{"compound": "Zr2VCN2", "space_group": "P-3m1", "method": "SevenNet-0 (machine-learned potential)", "remark": "without LO-TO splitting", "maximum zone-center phonon frequency (no LO-TO splitting) [cm^-1]": 517}
{"compound": "lithium metagermanate", "space_group": "Cmc21", "system": "+1% biaxial strain in the (010) plane", "method": "r2SCAN", "remark": "without LO-TO splitting", "maximum zone-center phonon frequency (no LO-TO splitting) [cm^-1]": 804}